Calculated properties

- HfZr2TiN4 [P2/m]: r²SCAN bulk resistivity times mean free path along the axis where the product is largest 8.07 ×10⁻¹⁶ Ω m²
- CeVSb<sub>3</sub> [Pbcm]: r2SCAN+rVV10 bulk resistivity times mean free path along the axis where the product is largest 214 ×10⁻¹⁶ Ω m², transport spin polarization P<sub>t</sub> -14 %
- MgRh<sub>2</sub>Cu [P4/mmm]: r²SCAN bulk resistivity times mean free path along the axis where the product is largest 8.34 ×10⁻¹⁶ Ω m², transport spin polarization P<sub>t</sub> 2 %
- Y<sub>4</sub>Co<sub>2</sub>Zn<sub>3</sub> [P2/m]: r²SCAN bulk resistivity times mean free path along the axis where the product is largest 28.7 ×10⁻¹⁶ Ω m², transport spin polarization P<sub>t</sub> 37 %
- MgGaBi2 [P4/mmm]: r2SCAN+rVV10 bulk resistivity times mean free path along the axis where the product is largest 9.56 ×10⁻¹⁶ Ω m²
- Y2ZrAl [Imm2]: r²SCAN bulk resistivity times mean free path along the axis where the product is largest 28.6 ×10⁻¹⁶ Ω m²
- CaNi<sub>2</sub>Ga<sub>2</sub> [P4/nmm]: r²SCAN bulk resistivity times mean free path along the axis where the product is largest 20.0 ×10⁻¹⁶ Ω m²
- Ba3AgPdO6 [R-3c]: r²SCAN bulk resistivity times mean free path along the axis where the product is largest 233 ×10⁻¹⁶ Ω m², transport spin polarization P<sub>t</sub> -100 %
- InCrSe<sub>2</sub> [R3m]: r²SCAN bulk resistivity times mean free path along the axis where the product is largest 75.8 ×10⁻¹⁶ Ω m², transport spin polarization P<sub>t</sub> 53 %
- Rh<sub>2</sub>Ir<sub>3</sub>Cu [C2/c]: r²SCAN bulk resistivity times mean free path along the axis where the product is largest 12.1 ×10⁻¹⁶ Ω m²
- LaNi<sub>3</sub>AuGa [P2/m]: r²SCAN bulk resistivity times mean free path along the axis where the product is largest 19.5 ×10⁻¹⁶ Ω m²
- YPdP [P6<sub>3</sub>/mmc]: r²SCAN bulk resistivity times mean free path along the axis where the product is largest 42.9 ×10⁻¹⁶ Ω m²
- Sc<sub>4</sub>MnGa<sub>3</sub> [R-3m]: r²SCAN bulk resistivity times mean free path along the axis where the product is largest 17.2 ×10⁻¹⁶ Ω m², transport spin polarization P<sub>t</sub> 60 %
- CaLaMg<sub>14</sub> [P-6m2]: r²SCAN bulk resistivity times mean free path along the axis where the product is largest 41.8 ×10⁻¹⁶ Ω m²
- Ca<sub>2</sub>Cu<sub>4</sub>GaSi<sub>3</sub> [P-4m2]: r²SCAN bulk resistivity times mean free path along the axis where the product is largest 13.7 ×10⁻¹⁶ Ω m²
- Y<sub>3</sub>Co<sub>4</sub>Ge<sub>4</sub> [Immm]: r²SCAN bulk resistivity times mean free path along the axis where the product is largest 35.6 ×10⁻¹⁶ Ω m², transport spin polarization P<sub>t</sub> 20 %